Computed values

r2SCAN molecular dynamics run on bare m-HfO2(-111) surface with HBr added (0.8 per nm²), recoil ejection of HfBr from the surface, HfBr (bridging ligands included) given a 22.89 eV kick normal to and out of the surface, 6 Hf-O and 2 Br-Hf bonds to the surface, Hf lying 2.03 Å below the top atom, 1.31 nm² lateral cell, 0 K, one MD run, desorbing fragment = kicked atoms with retained ligands, minus any fragments that broke loose finished: m_sph of the departing fragment at t = 13.3 fs = 0.00 μ_B, m_sph of the departing fragment at t = 26.8 fs = 0.00 μ_B, m_sph of the departing fragment at t = 40.3 fs = 0.00 μ_B, m_sph of the departing fragment at t = 56.8 fs = 0.00 μ_B, m_sph of the departing fragment at t = 74.8 fs = 0.00 μ_B, m_sph of the departing fragment at t = 94.3 fs = 0.00 μ_B